DFT results

## LiYI3 (P21/m)
r²SCAN+rVV10 results
electron density of states mass: 2.4 m_e
effective density of conduction states at 300 K: 9.1e+19 per cm³
distance to the next conduction band of its spin: 0.05 eV
hole mass: 5.1 m_e
hole density of states mass: 4.6 m_e
effective density of valence states at 300 K: 2.5e+20 per cm³

## orthorhombic C3H4N2S (Pbca)
r²SCAN+rVV10 results
electron density of states mass: 2.9 m_e
effective density of conduction states at 300 K: 1.2e+20 per cm³
distance to the next conduction band: 0.00 eV
hole mass: 5.4 m_e
hole density of states mass: 4.9 m_e
effective density of valence states at 300 K: 2.7e+20 per cm³

## cubic GdLiFr2Cl6 (Fm-3m)
r²SCAN+rVV10 results
electron density of states mass: 27 m_e
effective density of conduction states at 300 K: 3.5e+21 per cm³
distance to the next conduction band of its spin: 0.06 eV
distance to the conduction bottom of the other spin: 1.00 eV
hole mass: 2.4 m_e
hole density of states mass: 9.0 m_e

## trigonal Ta2CoSr3O9 (P-3m1)
r²SCAN+U results
electron density of states mass: 0.80 m_e
effective density of conduction states at 300 K: 1.8e+19 per cm³
distance to the next conduction band of its spin: 0.58 eV
hole mass: 6.6 m_e
hole density of states mass: 7.6 m_e
effective density of valence states at 300 K: 5.3e+20 per cm³

## CuBr2 (C2/m)
r²SCAN+rVV10 results
electron density of states mass: 8.1 m_e
effective density of conduction states at 300 K: 5.8e+20 per cm³
distance to the next conduction band of its spin: 0.11 eV
hole mass: 1.8 m_e
hole density of states mass: 4.3 m_e
effective density of valence states at 300 K: 2.3e+20 per cm³

## tetragonal CuAg3S2 (I4_1/a)
r²SCAN results
electron density of states mass: 0.55 m_e
effective density of conduction states at 300 K: 1e+19 per cm³
distance to the next conduction band: 0.00 eV
hole mass: 1.3 m_e
hole density of states mass: 5.9 m_e
effective density of valence states at 300 K: 3.6e+20 per cm³

## orthorhombic LaRb3O3 (Imma)
r²SCAN results
electron density of states mass: 0.51 m_e
effective density of conduction states at 300 K: 9.3e+18 per cm³
distance to the next conduction band: 1.30 eV
hole mass: 3.2 m_e
hole density of states mass: 7.4 m_e
effective density of valence states at 300 K: 5.1e+20 per cm³

## rhombohedral Cs2TiI6O18 (R-3)
r²SCAN results
electron density of states mass: 9.5 m_e
effective density of conduction states at 300 K: 7.3e+20 per cm³
distance to the next conduction band: 0.00 eV
hole mass: 4.8 m_e
hole density of states mass: 4.6 m_e
effective density of valence states at 300 K: 2.5e+20 per cm³

## Na4Sc3AsS8 (R-3m)
r²SCAN results
electron density of states mass: 1.8 m_e
effective density of conduction states at 300 K: 6.2e+19 per cm³
distance to the next conduction band: 0.00 eV
hole mass: 1.2 m_e
hole density of states mass: 5.7 m_e
effective density of valence states at 300 K: 3.4e+20 per cm³

## trigonal Ag3I2Cl (P3m1)
r²SCAN+rVV10 results
electron density of states mass: 0.25 m_e
effective density of conduction states at 300 K: 3.1e+18 per cm³
distance to the next conduction band: 1.75 eV
hole mass: 1.1 m_e
hole density of states mass: 2.3 m_e
effective density of valence states at 300 K: 9e+19 per cm³

## orthorhombic CHCl3 (Pnma)
r²SCAN+rVV10 results
electron density of states mass: 2.8 m_e
effective density of conduction states at 300 K: 1.2e+20 per cm³
distance to the next conduction band: 0.03 eV
hole mass: 4.3 m_e
hole density of states mass: 7.1 m_e
effective density of valence states at 300 K: 4.7e+20 per cm³

## orthorhombic PuCdRbTe3 (Cmcm)
r²SCAN+rVV10 results
electron density of states mass: 4.7 m_e
effective density of conduction states at 300 K: 2.6e+20 per cm³
distance to the next conduction band of its spin: 0.01 eV
distance to the conduction bottom of the other spin: 1.20 eV
hole mass: 0.62 m_e
hole density of states mass: 0.42 m_e

## K4PbF6 (R-3c)
r²SCAN results
electron density of states mass: 7.5 m_e
effective density of conduction states at 300 K: 5.1e+20 per cm³
distance to the next conduction band: 0.00 eV
hole mass: 7.6 m_e
hole density of states mass: 9.2 m_e
effective density of valence states at 300 K: 7e+20 per cm³

## SrCaHgAs2 (Cmc21)
r²SCAN+rVV10 results
electron density of states mass: 0.12 m_e
effective density of conduction states at 300 K: 1e+18 per cm³
distance to the next conduction band: 0.51 eV
hole mass: 0.26 m_e
hole density of states mass: 0.34 m_e
effective density of valence states at 300 K: 4.9e+18 per cm³

## monoclinic Zn2K2O3 (C2/m)
r²SCAN results
electron density of states mass: 0.35 m_e
effective density of conduction states at 300 K: 5.3e+18 per cm³
distance to the next conduction band: 3.35 eV
hole mass: 2.1 m_e
hole density of states mass: 4.0 m_e
effective density of valence states at 300 K: 2e+20 per cm³

## orthorhombic Tc2O7 (Pbca)
r²SCAN+rVV10 results
electron density of states mass: 4.6 m_e
effective density of conduction states at 300 K: 2.5e+20 per cm³
distance to the next conduction band: 0.00 eV
hole mass: 2.9 m_e
hole density of states mass: 4.6 m_e
effective density of valence states at 300 K: 2.5e+20 per cm³

## LiBaPuS3 (P21/m)
r²SCAN+rVV10 results
electron density of states mass: 3.0 m_e
effective density of conduction states at 300 K: 1.3e+20 per cm³
distance to the next conduction band of its spin: 0.00 eV
distance to the conduction bottom of the other spin: 0.36 eV
hole mass: 0.89 m_e
hole density of states mass: 0.95 m_e

## Ba2AlTiTe5 (Cmc21)
r²SCAN+rVV10 results
electron density of states mass: 6.9 m_e
effective density of conduction states at 300 K: 4.6e+20 per cm³
distance to the next conduction band of its spin: 0.00 eV
distance to the conduction bottom of the other spin: 0.33 eV
hole mass: 3.5 m_e
hole density of states mass: 6.1 m_e

## rhombohedral SnTlCl3 (R-3)
r²SCAN+rVV10 results
electron density of states mass: 4.0 m_e
effective density of conduction states at 300 K: 2e+20 per cm³
distance to the next conduction band: 0.13 eV
hole mass: 2.4 m_e
hole density of states mass: 2.6 m_e
effective density of valence states at 300 K: 1.1e+20 per cm³

## orthorhombic HfMnBa2Te5 (Cmc2_1)
r²SCAN+rVV10 results
electron density of states mass: 0.75 m_e
effective density of conduction states at 300 K: 1.6e+19 per cm³
distance to the next conduction band of its spin: 0.16 eV
hole mass: 1.2 m_e
hole density of states mass: 1.4 m_e
effective density of valence states at 300 K: 4e+19 per cm³

## tetragonal RhFr4O5 (I4)
r²SCAN results
electron density of states mass: 12 m_e
effective density of conduction states at 300 K: 1.1e+21 per cm³
distance to the next conduction band of its spin: 0.07 eV
hole mass: 23 m_e
hole density of states mass: 22 m_e
effective density of valence states at 300 K: 2.6e+21 per cm³

## C10H15N5O2 (P-1)
r²SCAN+rVV10 results
electron density of states mass: 9.8 m_e
effective density of conduction states at 300 K: 7.7e+20 per cm³
distance to the next conduction band: 0.29 eV
hole mass: 3.9 m_e
hole density of states mass: 3.4 m_e
effective density of valence states at 300 K: 1.6e+20 per cm³

## monoclinic TlRbCsF3 (P2_1/m)
r²SCAN results
electron density of states mass: 0.81 m_e
effective density of conduction states at 300 K: 1.8e+19 per cm³
distance to the next conduction band: 0.18 eV
hole mass: 2.4 m_e
hole density of states mass: 5.1 m_e
effective density of valence states at 300 K: 2.9e+20 per cm³

## hexagonal ScTlTe2 (P6_3/mmc)
r²SCAN+rVV10 results
electron density of states mass: 2.7 m_e
effective density of conduction states at 300 K: 1.1e+20 per cm³
distance to the next conduction band: 0.00 eV
hole mass: 0.21 m_e
hole density of states mass: 0.22 m_e
effective density of valence states at 300 K: 2.7e+18 per cm³

## Rb7DyFe6O2(PO4)8 (P-1)
r²SCAN+U results
electron density of states mass: 15 m_e
effective density of conduction states at 300 K: 1.5e+21 per cm³
distance to the next conduction band of its spin: 0.00 eV
distance to the conduction bottom of the other spin: 0.25 eV
hole density of states mass: 10 m_e
effective density of valence states at 300 K: 8.2e+20 per cm³

## monoclinic C6H14N4O4S (C2/c)
r²SCAN+rVV10 results
electron density of states mass: 5.2 m_e
effective density of conduction states at 300 K: 3e+20 per cm³
distance to the next conduction band: 0.29 eV
hole mass: 39 m_e
hole density of states mass: 21 m_e
effective density of valence states at 300 K: 2.5e+21 per cm³

## tetragonal FeTl2F5 (P4/mmm)
r²SCAN+U results
electron density of states mass: 49 m_e
effective density of conduction states at 300 K: 8.6e+21 per cm³
distance to the next conduction band of its spin: 0.00 eV
hole mass: 1.1 m_e
hole density of states mass: 1.4 m_e
effective density of valence states at 300 K: 4e+19 per cm³

## Ba2TbRuO6 (Fm-3m)
r²SCAN results
electron density of states mass: 1.5 m_e
effective density of conduction states at 300 K: 4.6e+19 per cm³
distance to the next conduction band of its spin: 0.51 eV
hole mass: 2.7 m_e
hole density of states mass: 3.4 m_e
effective density of valence states at 300 K: 1.6e+20 per cm³

## tetragonal ordered MgTe0.25Se0.5S0.25 (P-4m2)
r²SCAN+rVV10 results
electron density of states mass: 0.24 m_e
effective density of conduction states at 300 K: 2.9e+18 per cm³
distance to the next conduction band: 0.46 eV
hole mass: 0.74 m_e
hole density of states mass: 3.9 m_e
effective density of valence states at 300 K: 1.9e+20 per cm³

## K4NaNp3O12 (Im-3m)
r²SCAN results
electron density of states mass: 29 m_e
effective density of conduction states at 300 K: 3.8e+21 per cm³
distance to the next conduction band of its spin: 0.48 eV
hole density of states mass: 30 m_e
effective density of valence states at 300 K: 4.1e+21 per cm³
distance to the next valence band of its spin: 0.72 eV

## triclinic C36H26Cl2N2O8 (P-1)
r²SCAN+rVV10 results
electron density of states mass: 7.1 m_e
effective density of conduction states at 300 K: 4.8e+20 per cm³
distance to the next conduction band: 0.03 eV
hole mass: 3.0 m_e
hole density of states mass: 4.4 m_e
effective density of valence states at 300 K: 2.3e+20 per cm³

## Cs2InAlCl6 (Fm-3m)
r²SCAN+rVV10 results
electron density of states mass: 1.1 m_e
effective density of conduction states at 300 K: 2.9e+19 per cm³
distance to the next conduction band: 1.57 eV
hole mass: 1.1 m_e
hole density of states mass: 5.5 m_e
effective density of valence states at 300 K: 3.2e+20 per cm³